crystal, system, method, remark, segregation energy from the same sort of site in bulk CuAl2 (negative if bound) at the most stable site [eV]
θ-CuAl2 symmetric tilt grain boundary (101)[010] with substitutional Zn on Cu sites, solute coverage 1.08 atoms/nm², PBEsol, not checked against measurements; a lower structure of the clean boundary exists; the solute's site lies off the boundary plane, -0.01